| formula | system | functional | remark | ²H C_Q [MHz] | asymmetry η_Q of the quadrupole coupling tensor |
|---|---|---|---|---|---|
| amorphous InGaZnO4 generated with a cooling rate of 3 K/ps | H atom (of a hydroxyl; nearest O at 0.973 and 2.37 Å; its O has Zn at 2.05 Å (which has 5 O), Zn at 2.08 Å (5 O), In at 2.34 Å (5 O)) at interstitial H (charge +1; as a hydroxyl; nearest metals Zn at 2.5 Å, Zn at 2.6 Å, In at 2.7 Å, Zn at 2.9 Å and Zn at 3.0 Å) | LAK on r²SCAN geometries | such values missed their lab check, which had only other elements; a learned potential made the glass | 0.282 | 0.04 |